{"compound": "Cu segregated at the Σ3 (111)[1-10] symmetric tilt grain boundary in fcc Al", "system": "substitutional at an Al site 2.3 Å from the GB plane, one solute per 0.83 nm²", "method": "r²SCAN", "remark": "this method missed its lab check", "segregation energy relative to a substitutional site in bulk Al (negative = favorable segregation) [eV]": 0.05}